DFT results

PET-OMat-S (machine-learned potential) predicts that Hf<sub>3</sub>CN<sub>2</sub> [Immm, orthorhombic] has a volume of 12.0 Å³/atom.